formula & symmetry & functional & remark & conduction-band effective mass [m₀] \\
\hline
Mg$_3$Al$_2$SiO$_8$ & Cm, no. 8 & r2SCAN & - & 0.38 \\
ordered Sr$_{0.8}$Ca$_{0.2}$S & I4/mmm, no. 139 & r2SCAN+rVV10 & doubtful & 0.41 \\